bare β-Si3N4 (0001) surface, Cl atom (in Cl4Si2; bonded to Si, and to Si of the surface; Cl-Si 2.22 Å, Cl-surface Si 2.33 Å) of reacted Si2Cl6 (split into Cl4Si2 (on N and Si) and 2 × Cl (on Si)), coverage 0.67 × 10¹⁴ cm⁻²
functional: PBEsol ΔSCF on r2SCAN+rVV10 geometries
remark: not checked against measurements; the surface is metastable, as it has a lower form; other products may be lower
ΔBE(Cl 2p3/2) vs. Cl bonded to Si in Si2Cl6(g): -0.43 eV

4H-carborundum, Ga(Si)–Mg(Si) pair, 4H polytype, charge 0, Cs symmetry, local vibrational mode: the 3rd highest of 3, mostly of atoms other than the defect's Mg, in a phonon gap
functional: r2SCAN
remark: its lab check passed, but had no case like this
harmonic frequency: 648 1/cm
ω_harm (²⁶Mg substituted for ²⁴Mg at the defect Mg): 647 1/cm